Computed values

LDA run on trigonal TlScGeBr6 (P312), (11-20) surface, 14.0 Å thin film (remark: doubtful: it includes the strain energy of another functional's geometry) finished: surface energy = 0.23 J m-2
TM run on trigonal PtZrSe2Te2 (P3m1), phosphorus at the selenium position (next to 3 Zr), 1-in-8 replacement (remark: doubtful: it includes the strain energy of another functional's geometry) finished: energy of substitution = 1.23 eV
HSE06 run on orthorhombic TlPO4 (thallium(III) phosphate) (Cmcm), tin at the thallium position, 1-in-6 replacement finished: calculated max. energy gap near EF = 2.292 eV, calculated highest occupied to lowest unoccupied eigenvalue gap = 0.000 eV
PBEsol run on trigonal RuLaMg (P31m), neutral lanthanum-site vacancy, 27-atom cell, chemical potentials of the pure elements finished: ΔEf = 3.69 eV